Within rVV10, CuC2NH2Br (P-1, #2) (-1.2% (010) biaxial strain) is found to have an E(ε) − E(0) of 0.258 meV atom⁻¹ and an average in-plane stress (tensile positive) of -0.239 GPa.